Computed values

| Crystal | System | Functional | Remark | Result |
|---|---|---|---|---|
| SrTiO3 in its perovskite form | (001) film at -2% biaxial strain, space group I4cm, pseudocubic axes a ≤ b | PBEsol on r2SCAN+rVV10 geometries | not checked against measurements | average Born effective charge of Sr along the a axis 2.50 e; average Z*bb(Sr) 2.50 e; mean Born effective charge Z*cc of Sr 2.63 e; average Born effective charge of Ti along the a axis 7.22 e; average Z*bb(Ti) 7.22 e; mean Born effective charge Z*cc of Ti 6.15 e |
| amorphous oxide with a metal composition of In:Ga:Zn = 2:1:1 | Zn atom (bonded to 5 O; 3.70 Å from the defect) at an O vacancy (charge 0; the missing O was bonded to 2 Ga and 1 Zn; nearest metals Zn at 1.5 Å, Ga at 1.6 Å, Ga at 2.3 Å, Ga at 2.5 Å and Ga at 3.4 Å) | r2SCAN | such values missed their lab check; a learned potential made the glass | nuclear quadrupole coupling constant C_Q of ⁶⁷Zn -20.3 MHz; quadrupolar asymmetry parameter ηQ 0.80 |